First-principles data

We ran r2SCAN meta-GGA on Ca2 In2 O5 (I-42m) and found that its conduction-band effective mass is 0.33 m₀.

When B2 Hf4 In1 P1 (P-6m2) (on the lattice of Nb4InB2P) is calculated with BEEF-vdW, the DOS within ~0.2 eV of EF is 0.465 states/eV per atom.

We ran HSE12s on Al3 As1 Ga1 N3 (P3m1) and found that its atomic volume is 13.0 Å^3/atom.

We ran r2SCAN+D4 on LiHTe (Ama2) and found that its reciprocal of the direction-averaged inverse hole effective mass is 0.628 m₀.

We ran SCAN on Ge2 Ni2 Pd1 W1 (P4mm) and found that its DOS within ~0.2 eV of EF is 0.734 states/eV per atom.

We ran PET-OMat-S (machine-learned potential) on cubic BaFeO3 (Pm-3m) (-1.2% biaxial strain in the (111) plane) and found that its lowest optical phonon frequency at Γ (imaginary shown as negative) is 162.8 1/cm.

When Co1 Ge2 Hf1 (P4/nmm) (+4.5% biaxial strain in the (110) plane, other dimensions held) is calculated with vdW-DF2, the DOS within ~0.2 eV of EF is 0.585 states/eV per atom.

When In3VNi2Se6 (P-62m) is calculated with PBEsol+DMFT, the theoretical Eg is 0.00 eV.

When Cr1 Rb1 S2 (R3m) (-2% biaxial strain in the (10-10) plane) is calculated with r2SCAN meta-GGA, the atomic volume is 21.1 Å^3/atom.

We ran r2SCAN meta-GGA on Ba1 Sr1 (Pm-3m) and found that its electron-phonon coupling constant λ is 0.221 and its electron mean free path at room temperature is 10.87 nm.

When Mg3 Mn1 Se2 Te2 (R3m) is calculated with DFT (PBEsol) (remark: not the ground state), the single-crystal elastic constant C44 is 10.64 GPa, the maximum site-projected spin moment is 4.367 μB, the VRH Poisson's ratio is 0.367, the longitudinal acoustic velocity (polycrystalline average) is 3.925 km/s, the aggregate shear-wave velocity VS is 1.800 km/s and the Debye temperature (elastic) is 196.7 K.

We ran r2SCAN+SOC on C1 Hf2 N2 Ti1 (I4mm) and found that its theoretical Eg is 0.00 eV.

When Cr3 Ir1 Zr2 (R-3m) is calculated with mBEEF, the theoretical Eg is 0.00 eV.

We ran DFT (PBEsol) on Ni4 Pd1 Pt1 (F-43m) and found that its density is 12.46 g cm⁻³, its mean distance to the closest neighbouring atom is 2.462 angstrom, its unit-cell parameter a is 6.588 angstrom and its average distance from the Pt site to its 16 nearest neighbors is 2.761 angstrom.

We ran DFT (PBEsol) on NaCl-type scandium monosulphide and found that its DOS within ~0.4 eV of EF is 0.500 states/eV per atom.

We ran HSE06 hybrid DFT on InGa2Al3As4BiSb (Cm) and found that its E_f is -0.34 eV/atom.